Simulation summary

YLa<sub>3</sub>C<sub>8</sub> [Immm, no. 71] / DFT-PBEsol / bulk modulus 106 GPa
As<sub>2</sub>Te<sub>5</sub> [C2/m, no. 12] / rVV10 / bulk modulus 28 GPa
InAgI<sub>4</sub> [I-4, no. 82] / MACE-MPA-0 (machine-learned potential) / bulk modulus 5 GPa
Mg<sub>2</sub>Sr<sub>3</sub>BaSbAs<sub>3</sub> [Cm, no. 8] / hybrid DFT (HSE06) / bulk modulus 39 GPa
BaCdPt2In [F222] / hybrid DFT (HSE06) / bulk modulus 77 GPa
PtZr<sub>2</sub>Ti [Ama2, no. 40] / DFT-PBEsol / bulk modulus 150 GPa
ZnHg<sub>2</sub>CdTe<sub>2</sub>S<sub>2</sub> [Cm, no. 8] / Stillinger-Weber (force field) / bulk modulus 59 GPa
Cd2Mn2SeTe3 [P3m1] / PET-OMat-S (machine-learned potential) (remark: not the ground state) / bulk modulus 38 GPa
GaNa<sub>2</sub>I<sub>3</sub> [Immm, no. 71] / DFT-PBEsol / bulk modulus 18 GPa
PdHfSi [Pnma, no. 62] / DFT-PBEsol / bulk modulus 186 GPa
Ga5NP3As [R3m] / DFT-PBEsol / bulk modulus 88 GPa
monoclinic CdMg2O2S [Cm, No. 8] / DFT-PBEsol / bulk modulus 81 GPa
ReRbCl<sub>6</sub> [R-3, no. 148] / PET-OMat-S (machine-learned potential) / bulk modulus 7 GPa
Sn<sub>2</sub>BeMgAs<sub>4</sub> [I-4, no. 82] / DFT-PBEsol / bulk modulus 58 GPa
Ga<sub>5</sub>InP<sub>3</sub>As<sub>3</sub> [P3m1, no. 156] / MACE-MPA-0 (machine-learned potential) / bulk modulus 68 GPa
BaSrSn [P4/nmm] / PET-OMat-S (machine-learned potential) / bulk modulus 20 GPa
Cu<sub>2</sub>AgSbTe<sub>4</sub> [I-42m, no. 121] / DFT-PBEsol / bulk modulus 54 GPa
orthorhombic Ge2O8SnTi [Imm2, No. 44] / DFT-PBEsol / bulk modulus 214 GPa
Zn<sub>4</sub>Hg<sub>2</sub>S<sub>3</sub>Te<sub>3</sub> [P3m1, no. 156] / PET-OMAD-S (machine-learned potential) / bulk modulus 53 GPa
CrNi5 [Cmmm] / DFT-PBEsol / bulk modulus 233 GPa
GaAl<sub>2</sub>Zn<sub>3</sub>Y<sub>3</sub>La<sub>3</sub> [Imm2, no. 44] / DFT-PBEsol / bulk modulus 60 GPa
Al<sub>2</sub>Ru<sub>3</sub>Si [Cmmm, no. 65] / SevenNet-l3i5 (machine-learned potential) / bulk modulus 226 GPa
In<sub>2</sub>PSb [I-42d, no. 122] / PET-OMat-S (machine-learned potential) / bulk modulus 46 GPa
InAgTi<sub>5</sub>Zr [Pmm2, no. 25] / SevenNet-l3i5 (machine-learned potential) / bulk modulus 109 GPa
PbZnP<sub>2</sub> [I-42d, no. 122] / DFT-PBEsol / bulk modulus 64 GPa
Hg7S2Se3Te2 [R3m] / Stillinger-Weber (force field) / bulk modulus 51 GPa
RuLa [Pm-3m, no. 221] / PET-OMAD-S (machine-learned potential) / bulk modulus 100 GPa
Pt<sub>3</sub>Ti<sub>5</sub> [P-4m2, no. 115] / PET-MAD-S 1.6 (machine-learned potential) / bulk modulus 169 GPa
TlAg<sub>2</sub> [Cm, no. 8] / DFT-PBEsol / bulk modulus 66 GPa
Cd<sub>3</sub>MgS<sub>2</sub>Se<sub>2</sub> [R3m, no. 160] / PET-OMAD-S (machine-learned potential) / bulk modulus 54 GPa
V<sub>2</sub>HfB<sub>6</sub> [P6/mmm, no. 191] / HSE12 / bulk modulus 293 GPa
HgZn4STe4 [I-4] / MACE-MPA-0 (machine-learned potential) / bulk modulus 44 GPa